Formula & Symmetry & System & Theory & Result & measured \\
\hline
V2Sn & I4/mmm & - & r²SCAN & mass density 7.43 g/cm³; energy above the convex hull of competing phases -32 meV atom⁻¹; cohesive energy 4.37 eV per atom & - \\
Zr3C & Cm & no spin & r²SCAN & mass density 6.32 g/cm³; cohesive energy 6.71 eV per atom; density of states at the Fermi level 0.478 per eV per atom & - \\
LiB3O2N2 & P-4m2 & - & r²SCAN & mass density 3.19 g/cm³; energy above the convex hull of competing phases 118 meV atom⁻¹; cohesive energy 6.28 eV per atom & - \\
Fe2Ga2Te5 & Cmcm & - & r2SCAN+rVV10 & mass density 6.03 g/cm³; energy above the convex hull of competing phases 70 meV atom⁻¹; cohesive energy 3.35 eV per atom; density of states at the Fermi level 0.46 per eV per atom & - \\
SrCu2Sn2Bi4 & P21/m & - & r²SCAN & mass density 8.73 g/cm³; energy above the convex hull of competing phases 118 meV atom⁻¹; cohesive energy 2.92 eV per atom; density of states at the Fermi level 0.45 per eV per atom & - \\
Ta6GeBi & P-1 & - & r²SCAN & mass density 14.53 g/cm³; energy above the convex hull of competing phases 44 meV atom⁻¹; cohesive energy 6.86 eV per atom; density of states at the Fermi level 0.67 per eV per atom & - \\
Sc3Se5 & Cmcm & - & r2SCAN+rVV10 & mass density 4.44 g/cm³; energy above the convex hull of competing phases 170 meV atom⁻¹; cohesive energy 4.95 eV per atom & - \\
CoRh2 & Pnma & - & r²SCAN & mass density 11.23 g/cm³; energy above the convex hull of competing phases 56 meV atom⁻¹; cohesive energy 5.16 eV per atom; density of states at the Fermi level 1.03 per eV per atom & - \\
Mg3HfO5 & P6_3/mmc & - & r²SCAN & mass density 4.53 g/cm³; energy above the convex hull of competing phases 298 meV atom⁻¹; cohesive energy 5.81 eV per atom & - \\
BiOF & I-4 & - & r²SCAN & mass density 7.11 g/cm³; cohesive energy 3.82 eV per atom & BiOF (zavaritskite, P4/nmm): density = 9 g/cm³ (synthetic) \\
TiAu6 & Pnma & - & r²SCAN & mass density 16.98 g/cm³; energy above the convex hull of competing phases 11 meV atom⁻¹; cohesive energy 3.81 eV per atom; density of states at the Fermi level 0.37 per eV per atom & - \\
Ba2Ag2WTe5 & P1 & - & r²SCAN & mass density 6.87 g/cm³; energy above the convex hull of competing phases 40 meV atom⁻¹; cohesive energy 3.80 eV per atom; density of states at the Fermi level 0.08 per eV per atom & - \\
CaCl2F12 & P-3 & - & r²SCAN & mass density 2.52 g/cm³; energy above the convex hull of competing phases 81 meV atom⁻¹; cohesive energy 2.31 eV per atom & - \\
Nb2VS9 & P21/m & - & r2SCAN+D4 & mass density 3.85 g/cm³; energy above the convex hull of competing phases 24 meV atom⁻¹ & - \\
Zr2TiN & Immm & - & r²SCAN & mass density 5.99 g/cm³; energy above the convex hull of competing phases 31 meV atom⁻¹; cohesive energy 6.25 eV per atom; density of states at the Fermi level 0.60 per eV per atom & - \\
Mo3C2P & P-6m2 & - & r²SCAN & mass density 8.17 g/cm³; energy above the convex hull of competing phases 107 meV atom⁻¹; cohesive energy 6.15 eV per atom; density of states at the Fermi level 0.33 per eV per atom & - \\